Simulation summary

Within r2SCAN, CaY2O4 in Fd-3m is found to have a magnetization M of 0.00 Bohr magnetons per atom. Within r2SCAN, LiPN2 in Pna21 is found to have a magnetization M of 0.00 Bohr magnetons per atom. Nd3Tm4Mg13 in Pmm2 was studied in r2SCAN (remark: 4f moments left out), where its magnetization M equals 0.00 Bohr magnetons per atom. SrPt2Sb2 in P4/nmm was studied in r2SCAN, where its magnetization M equals 0.00 Bohr magnetons per atom. rubidium tetrabromopalladate (Rb2PdBr4) in I4/mmm was studied in r2SCAN+rVV10, where its magnetization M equals 0.00 Bohr magnetons per atom. TlAlSi2As4 in C2/m was studied in r2SCAN+rVV10, where its magnetization M equals 0.00 Bohr magnetons per atom. Within r2SCAN+rVV10, CsRb2BN2 in P63/mmc is found to have a magnetization M of 0.00 Bohr magnetons per atom. PaPt3Ge in P4/nmm was studied in r2SCAN (remark: the magnetic order is undecided), where its magnetization M equals 0.10 Bohr magnetons per atom. Within r2SCAN, PrCo2B2 in I4/mmm (remark: 4f moments left out) is found to have a magnetization M of 0.00 Bohr magnetons per atom. Measurements on it find a saturation moment per atom of 0.334 μB. Within r2SCAN, BaMgPt in Pnma is found to have a magnetization M of 0.00 Bohr magnetons per atom. Within r2SCAN, Zr2SnH3 in P4/nmm is found to have a magnetization M of 0.00 Bohr magnetons per atom. LaPdSi in I41md was studied in PBEsol, where its magnetization M equals 0.00 Bohr magnetons per atom. Mo2As3 in C2/m was studied in r2SCAN, where its magnetization M equals 0.00 Bohr magnetons per atom. Within r2SCAN, ScAlGe in Cmcm is found to have a magnetization M of 0.00 Bohr magnetons per atom. HfPdGe in Pnma was studied in r2SCAN, where its magnetization M equals 0.00 Bohr magnetons per atom. Within r2SCAN+rVV10, ThI2F2 in R-3m is found to have a magnetization M of 0.00 Bohr magnetons per atom. Within r2SCAN, FeCo2Ni in Fm-3m is found to have a magnetization M of 1.78 Bohr magnetons per atom. Tl4UO5 in I4/m was studied in r2SCAN, where its magnetization M equals 0.00 Bohr magnetons per atom. Within r2SCAN+rVV10, La2Ru2Rh in Cmce is found to have a magnetization M of 0.00 Bohr magnetons per atom. Li5AgO3 in C2/m was studied in r2SCAN, where its magnetization M equals 0.00 Bohr magnetons per atom. Within r2SCAN+rVV10, geikielite (magnesium titanate) is found to have a magnetization M of 0.00 Bohr magnetons per atom. CuRhTe2 in P-3m1 was studied in r2SCAN, where its magnetization M equals 0.00 Bohr magnetons per atom. TcPd9CAs in Pmm2 was studied in r2SCAN, where its magnetization M equals 0.00 Bohr magnetons per atom. Within r2SCAN+rVV10, AlZrTe in I4/mmm is found to have a magnetization M of 0.00 Bohr magnetons per atom.